r2SCAN gives the (331) surface of FeSi2 in Fm-3m (remark: perhaps lowered by a distortion) a surface energy of 1.6 J/m².

r2SCAN+rVV10 predicts that orthorhombic MgSiN2 (100) has a surface energy of 2.3 J/m².